First-principles data

According to LDA, the (100) surface of KNa2P (space group Pmmn) (9.8 Å film) has an E_vac − E_VBM of 3.28 eV.